{"formula": "Ti3MoRuCo", "sg": "P4mm", "xc": "WC", "D(E) averaged from about 0.4 eV below to about 0.4 eV above E_F [states/eV per atom]": 0.800}